Simulation summary

compound & system & method & remark & result \\
\hline
Ta on W's site beside O on Se's site in free-standing monolayer 2H-WSe2 & - & rev-vdW-DF2 & such values missed their lab check & (0/-1) CTL above the VBM 0.43 eV; (0/-1) CTL below the CBM 1.17 eV; vacuum-aligned ε(0/-1) -4.88 eV \\
alpha-quartz SiO2 & rhenium dopant on a silicon site (ReSi), N↑ − N↓ equivalent to 4 μB at q = -1 and 3 μB at q = -2, higher-lying local minimum at q = -1 & DD-r2SCAN & - & (-1/-2) CTL above the VBM 8.31 eV; (-1/-2) CTL below the CBM 2.27 eV \\